Computed values

CoPtNi2Si4 (space group Pm, No. 6), -1% strain applied along the [100] axis by r2SCAN -> DOS within ~0.2 eV of E_F 0.259 states/eV per atom, uniaxial normal stress (compression negative) -2.453 GPa
Sb2GaP2As (space group Imm2) by r2SCAN -> atomic volume 26.3 Å3/atom
Au4Ag3CdIn (space group P-1, No. 2), P-1 ordered phase, 100% dissimilar pairs by PBEsol -> formation energy from the elements -0.13 eV/atom
LiFePb2O6 (space group I4/m, No. 87) by r2SCAN+rVV10 (remark: doubtful: it includes the strain energy of another functional's geometry) -> formation energy from the elements -1.32 eV/atom